| Formula | Space group | System | Theory | Remark | Result |
|---|---|---|---|---|---|
| MnFe2B | I-4, no. 82 | - | DFT (r2SCAN) | - | DOS near EF (about ±0.4 eV) 0.638 states/eV per atom; spin polarization near the Fermi level -17.73 %; largest local magnetic moment (spin contribution) 2.712 Bohr magnetons |
| Nb4AuSiC2 | P-6m2, no. 187 | - | HSE12s | - | DOS near EF (about ±0.4 eV) 0.383 states/eV per atom |
| Nb3Te4 | P63/m, no. 176 | Mg_Nb center, substituted fraction x = 1/18 | DFT (r2SCAN) | - | DOS near EF (about ±0.4 eV) 0.369 states/eV per atom |
| Pt2Ge | P31m, no. 157 | Ga_Pt center (11-fold site), substituted fraction x = 1/18 | HSE12s | - | DOS near EF (about ±0.4 eV) 0.148 states/eV per atom |
| Ba6Ag5Ga | C2/m, no. 12 | - | vdW-DF3-opt2 | - | DOS near EF (about ±0.4 eV) 0.804 states/eV per atom |
| TiGaF6 | R-3 | Sn substituting for Ti, 1 in 4 | DFT (LDA) | - | DOS near EF (about ±0.4 eV) 0.412 states/eV per atom; spin polarization near the Fermi level 82.82 %; total spin magnetic moment of the cell 2 Bohr magnetons; largest local magnetic moment (spin contribution) 0.596 Bohr magnetons |
| NbV3O8 | Pm, no. 6 | - | DFT (r2SCAN) | - | DOS near EF (about ±0.4 eV) 0.354 states/eV per atom; spin polarization near the Fermi level 99.89 %; largest local magnetic moment (spin contribution) 1.236 Bohr magnetons |
| ordered LaPd2Sb1.5As0.5 | P-4m2, no. 115 | Pd_Sb^{×} center (5-fold site), 30-atom host supercell | HISS | - | DOS near EF (about ±0.4 eV) 0.342 states/eV per atom |
| NiAs-type PtSn | - | - | DFT (LDA) | - | DOS near EF (about ±0.4 eV) 0.344 states/eV per atom |
| PtSeTe | C2/m | neutral Se vacancy (site 1 of 2), 36-atom cell | HSE06+D3(BJ) | - | DOS near EF (about ±0.4 eV) 0.177 states/eV per atom |
| 1T-niobium(IV) selenide | - | Ni_Nb center, x_Ni = 25% | rev-vdW-DF2 | - | DOS near EF (about ±0.4 eV) 0.581 states/eV per atom |
| Sr2PdZn3Ga4 | C222 | - | HSE03 | - | DOS near EF (about ±0.4 eV) 0.365 states/eV per atom |
| Mg14NiSn | P-6m2, no. 187 | Ni_Mg^{×} center (next to 10 Mg, 1 Ni and 1 Sn), 32-atom host supercell | hybrid DFT (HSE06) | - | DOS near EF (about ±0.4 eV) 0.306 states/eV per atom |
| 4Ha-tantalum(IV) selenide | - | Sb_Ta center (site 1 of 3), substituted fraction x = 1/12 | DFT (r2SCAN) | - | DOS near EF (about ±0.4 eV) 0.588 states/eV per atom |
| ZrIn2Ga | I4/mmm, no. 139 | v_Zr^{×} center, 36-atom host supercell | HSEsol | - | DOS near EF (about ±0.4 eV) 0.287 states/eV per atom |
| Mo3VS6Se2 | Pm, no. 6 | Se_S^{×} center (site 2 of 6), 24-atom host supercell | HSE06+D3(BJ) | doubtful: the cells may be in different spin or electronic states, so their differences needn't come from the stated change | DOS near EF (about ±0.4 eV) 0.193 states/eV per atom |